crystal; space group; system; theory; result
Zn2ScPd3; P4/mmm; -; BEEF-vdW; formation energy -0.67 eV atom⁻¹
Rh4Pt6Ni2CuAu3; P1; -; PBEsol+DMFT; "highest long-lived on-site d-electron moment in the paramagnetic (PM) phase 0.307 Bohr magnetons; maximum short-time (τ = 0) d-shell moment 1.288 Bohr magnetons; quasiparticle mass enhancement 1/Z 1.298"
RhCu7; Fm-3m; -; PET-OMat-S (machine-learned potential); lowest ω_opt(Γ) (< 0 if imaginary) 101.0 cm⁻¹
In2AlSb3; I4/mmm; +3% uniaxial strain along [110], other dimensions held; PBEsol; "density of states within about 0.2 eV of the Fermi energy 0.598 states/eV per atom; energy relative to the unstrained structure 7.765 meV atom⁻¹; tension-positive uniaxial stress 2.970 GPa"